Calculations on rhombohedral Y<sub>3</sub>C<sub>2</sub> [R-3m] with HSEsol yield a D(E) averaged from about 0.2 eV below to about 0.2 eV above E<sub>F</sub> of 0.213 states/eV per atom.

With DFT-PBEsol, we obtain for tetragonal GeSi<sub>4</sub>C<sub>5</sub> [I-4m2] a formation energy per atom of -0.14 eV per atom.